When Sc vacancy in ScSi [Cmcm] is calculated with r2SCAN + transition-state theory with r2SCAN vibrations (remark: this method missed its lab check on diffusion in compounds), the log10 Dd ∥ b (defect diffusivity in cm²/s, T = 300 °C) is -25.5.

We ran r2SCAN + transition-state theory with r2SCAN vibrations on a Si vacancy (VSi) in Pd2Si [P-62m, hexagonal] (remark: this method missed its lab check on diffusion in compounds; the vibrations may not be converged with the k-points; a lower path may exist; the crystal distorts easily, so it may depend on the cell; may be far off, as the crystal is nearly unstable) and found that its log₁₀(Dd / cm² s⁻¹) of the defect itself at 300 °C, perpendicular to the c axis is -20.8.

We ran r2SCAN + transition-state theory with r2SCAN vibrations on interstitial Nb in NbSi2 [P6222] (remark: this method missed its lab check on diffusion in compounds; a lower path may exist) and found that its log₁₀(Dd / cm² s⁻¹) of the defect itself at 300 °C, perpendicular to the c axis is -12.8.

When V_IrV_Si in IrSi [Pnma, orthorhombic] is calculated with PBEsol + transition-state theory with r2SCAN vibrations (remark: the same calculation in r2SCAN missed its lab check on diffusion in compounds; the perfect crystal would probably distort at 0 K; a lower path may exist; the crystal distorts easily, so it may depend on the cell), the log10 Dd ∥ b (defect diffusivity in cm²/s, T = 300 °C) is -13.4.

When Ti-Si divacancy in TiSi2 [Cmcm] is calculated with RPBE + transition-state theory with r2SCAN vibrations (remark: the same calculation in r2SCAN missed its lab check on diffusion in compounds; a lower path may exist), the lg D of the migrating defect in the [001] direction (c axis), D in cm² s⁻¹, 300 °C is -18.8.

When silicon-on-rhodium-site plus rhodium monovacancy pair in RhSi [Pnma, orthorhombic] is calculated with r2SCAN + transition-state theory with r2SCAN vibrations (remark: this method missed its lab check on diffusion in compounds; a lower path may exist), the lg D of the migrating defect in the [001] direction (c axis), D in cm² s⁻¹, 300 °C is -26.0.

When the Ni vacancy on Si-terminated MnP-type NiSi(011) (ideal cut, lowest-energy termination) is calculated with RPBE + transition-state theory with r2SCAN vibrations (remark: the same calculation in r2SCAN missed its lab check on pure metals' adatoms; a lower path may exist; may not be converged with the cell's size), the log10 D_defect (cm²/s) at 300 °C, ⊥ [100] is -10.9, the log10 of the surface diffusion coefficient for mass transport times layer thickness, δD_s in cm³/s, at 100 °C across [100] for the stoichiometric crystal is -32.2, the log10 of the surface diffusion coefficient for mass transport times layer thickness, δD_s in cm³/s, at 300 °C across [100] for the stoichiometric crystal is -24.1 and the log10 of the surface diffusion coefficient for mass transport times layer thickness, δD_s in cm³/s, at 400 °C across [100] for the stoichiometric crystal is -21.8.

When the Ni vacancy on Ni/Si-terminated δ-Ni2Si(001) (lowest-energy termination, no surface reconstruction) is calculated with RPBE + transition-state theory with r2SCAN vibrations (remark: the same calculation in r2SCAN missed its lab check on pure metals' adatoms; a lower form of the defect may exist; this ideal face wouldn't be stable in equilibrium), the log10[Dd (cm²/s)] along [010] at T = 300 °C is -8.2, the log10 of the surface mass-transport diffusivity δD (cm³/s) at 100 °C along [010], stoichiometric crystal is -25.5, the log10 of the surface mass-transport diffusivity δD (cm³/s) at 300 °C along [010], stoichiometric crystal is -20.4 and the log10 of the surface mass-transport diffusivity δD (cm³/s) at 400 °C along [010], stoichiometric crystal is -19.0.

When an Al vacancy (VAl) in Al6Re [Cmcm, orthorhombic] is calculated with PBEsol + transition-state theory with r2SCAN vibrations (remark: the same calculation in r2SCAN missed its lab check on diffusion in compounds), the log10 Dd ∥ b (defect diffusivity in cm²/s, T = 300 °C) is -6.7.

We ran PBEsol + transition-state theory with r2SCAN vibrations on the surface vacancy on fcc Al(111) (non-reconstructed surface) (remark: the same calculation in r2SCAN missed its lab check on pure metals' adatoms) and found that its log10 of the defect diffusion coefficient in cm²/s at 300 °C is -6.5, its log10 of the surface-layer thickness times mass-transport surface diffusivity, δD_s, in cm³/s at 100 °C is -25.0, its log10 of the surface-layer thickness times mass-transport surface diffusivity, δD_s, in cm³/s at 300 °C is -19.5 and its log10 of the surface-layer thickness times mass-transport surface diffusivity, δD_s, in cm³/s at 400 °C is -18.0.

When the Al vacancy on Al-terminated L12 Al3Sc(210) (lowest-energy termination, no surface reconstruction) is calculated with r2SCAN + transition-state theory with r2SCAN vibrations (remark: this method missed its lab check on pure metals' adatoms; its lowest form is 2 × Al vacancy plus Al adatom; a lower path may exist; a lower form of the defect may exist; uses lower magnetic states in which it wasn't relaxed; this ideal face wouldn't be stable in equilibrium), the log10 D_defect (cm²/s) at 300 °C, ⊥ [001] is -13.8.

When platinum-on-aluminum-site plus aluminum monovacancy pair in PtAl [P213, cubic] is calculated with PBEsol + transition-state theory with r2SCAN vibrations (remark: the same calculation in r2SCAN missed its lab check on diffusion in compounds), the log10 of the defect diffusion coefficient in cm²/s at 300 °C is -12.8.